Q: What does r²SCANh give for triclinic Al8Cd7Cu8PdS24 in P1?
A: The theoretical band gap is 0.57 eV.

Q: What does r²SCANh give for orthorhombic As2BaK2Li2NiS2 in Pmma?
A: The theoretical band gap is 1.15 eV.

Q: What does HSE06 give for Ta2WMo2O14 in R-3m?
A: The theoretical band gap is 3.25 eV.

Q: What does an optimally tuned hybrid with spin-orbit coupling give for monoclinic CsH3SSe in Cm?
A: The theoretical band gap is 5.79 eV.

Task: estimate the r²SCAN+U result for tetragonal AlLaO6SrV in I-4.
Answer: theoretical band gap 0.98 eV

Task: estimate the r2SCAN result for WPd12 in Im-3.
Answer: theoretical band gap 0.00 eV

Task: estimate the HSE06 result for triclinic B3S6Sb in P-1.
Answer: theoretical band gap 3.21 eV

Task: estimate the r²SCANh result for monoclinic Ge3SiSn in Cm.
Answer: theoretical band gap 1.16 eV

Q: What does HSE06 give for orthorhombic FLiOSr in Pnma?
A: The theoretical band gap is 5.68 eV.

Task: estimate the DD-RSH-CAM with spin-orbit coupling result for hexagonal AgAsLi2Sr2Te2 in P63/mmc.
Answer: theoretical band gap 1.54 eV

Q: What does HSE06 give for orthorhombic Ge2Se3Te in Cmm2?
A: The theoretical band gap is 0.13 eV.

Task: estimate the r²SCANh result for LaAl2N3 in Cmc21.
Answer: theoretical band gap 2.78 eV

Task: estimate the DD-r²SCANH with spin-orbit coupling result for rhombohedral Cd3F6SSn in R3m.
Answer: theoretical band gap 3.54 eV

Task: estimate the HSEsol result for monoclinic BHg23LiMg7S32 in Cm.
Answer: theoretical band gap 1.34 eV

Q: What does HSE06 give for Na2SrV4O12 in P4/nbm?
A: The theoretical band gap is 4.58 eV.

Q: What does r²SCAN+rVV10 give for triclinic Al2S5SiTe2Tl4 in P-1?
A: The theoretical band gap is 1.22 eV.

Q: What does HSE06 give for tetragonal HfZrO4 (hafnium zirconate) in P-4m2?
A: The theoretical band gap is 5.96 eV.

Q: What does r2SCAN give for orthorhombic Cu2Li2SeSiTe3 in Pmn21?
A: The theoretical band gap is 1.11 eV.

Q: What does HSE06 give for rhombohedral TlIO3 (thallium iodate) in R3m?
A: The theoretical band gap is 3.80 eV.

Task: estimate the HSE06 result for cubic CaB6O10 (calcium hexaborate) in P213.
Answer: theoretical band gap 7.32 eV

Task: estimate the HSE06 result for tetragonal InMg2NaTe4 in I-42m.
Answer: theoretical band gap 2.68 eV

Q: What does HSE06 give for GdAgMg8Hg22Te32 in Cm?
A: The theoretical band gap is 0.89 eV.

Task: estimate the HSE06 result for monoclinic HfO2Se2Zr in P21.
Answer: theoretical band gap 3.02 eV

Task: estimate the HSE06 result for triclinic Ca3O13Zr5 in P-1.
Answer: theoretical band gap 5.61 eV